First-principles data

| formula | symmetry | theory | spin-splitting energy ΔE (VB) [meV] | α (VB spin splitting) [eV Å] | spin splitting of the conduction band [meV] | conduction-band spin-splitting constant α [eV Å] |
|---|---|---|---|---|---|---|
| Ca3Co(CN)3 | P63/m | r2SCAN with spin–orbit coupling | 0.00 | 0.00 | 0.00 | 0.00 |
| F6Ge2Sr | #15 | r2SCAN with spin–orbit coupling | 0.00 | 0.00 | 0.00 | 0.00 |